Calculated properties

amorphous InGaZnO4 (cooled at 270 K/ps), O atom (neighbours Ga at 1.89 Å (which has 3 O), In at 2.06 Å (4 O), In at 2.21 Å (6 O); 2.41 Å from the defect) at an O vacancy holding one H (charge 0; as H on metal; the missing O was bonded to 2 In and 1 Ga; nearest metals Ga at 1.9 Å, In at 2.3 Å, Zn at 2.7 Å, In at 2.7 Å and In at 3.6 Å) by HSE06 on r2SCAN geometries (remark: a learned potential made the glass; it may ionize in a larger cell; this form is never the stable one in HSE06) => N_s↑ − N_s↓ in the atom's PAW sphere 0.009 electrons, p component of the local spin magnetization in the PAW sphere 0.054 electrons